{"compound": "magnesium oxide", "space_group": "Fm-3m", "system": "shear plane (111), shear direction [11-2], remaining stresses zero", "method": "r²SCAN", "distance between the Mg-O neighbours that the load stretches most (at 17.5% shear strain) [Å]": 2.224}